Calculated properties

An ordered monolayer of the phosphonic acid C12H27O3P (R-PO(OH)2 → RPO3H* + ½ H2, R = dodecyl) on clean copper (100) surface (2-molecule cell, 4.51 molecules/nm²) was studied in optB88-vdW on rev-vdW-DF2 geometries (remark: not checked against measurements), where its average reaction energy per adsorbate (uncoated surface and gas as reference, negative = favourable) equals -3.23 eV.

An ordered monolayer of the thiol C18H38S (R-SH → RS* + H*, R = octadecyl, H* on a surface anion) on bare rutile TiO2(110) (1-molecule cell, 2.61 molecules/nm²) was studied in r2SCAN+rVV10 on rev-vdW-DF2 geometries (remark: not checked against measurements; sensitive to the slab's thickness), where its average reaction energy per adsorbate (uncoated surface and gas as reference, negative = favourable) equals -2.47 eV.

An ordered monolayer of the alcohol C12H26O (R-OH → RO* + H*, R = dodecyl, H* on a surface anion) on bare monoclinic HfO2(-111) (4.58 molecules per nm², 2 per cell) was studied in BEEF-vdW on rev-vdW-DF2 geometries (remark: not checked against measurements; protons moved, so the layer isn't quite the equation's product), where its average reaction energy per adsorbate (uncoated surface and gas as reference, negative = favourable) equals -1.56 eV.

Within rev-vdW-DF2, an ordered monolayer of the thiol C10H5F17S (R-SH → RS* + ½ H2, R = 1H,1H,2H,2H-perfluorodecyl) on clean tungsten (110) surface (1-molecule cell, 2.83 molecules/nm²) (remark: not checked against measurements) is found to have an average reaction energy per adsorbate (uncoated surface and gas as reference, negative = favourable) of -3.07 eV, an area-normalised energy of reaction between the uncoated substrate and the vapour (negative when exothermic) of -8.7 eV/nm² and a bare-substrate work function of 5.08 eV.